{"compound": "Mo (molybdenum)", "system": "thin (110)-oriented layer, about 9 Å thick, with Fe for the outermost Mo", "method": "DFT (PBE)", "average nearest-neighbor distance [Å]": 2.518, "vertical height h between the lowest and highest atoms [Å]": 6.141, "minimum distance d_min from a substitution site to any atom in the rest of the slab [Å]": 2.518}
{"compound": "brizziite (sodium antimonate)", "method": "DFT (PBE)", "calculated band-gap energy [eV]": 2.64, "observed": "band gap 3.6 eV (ilmenite)"}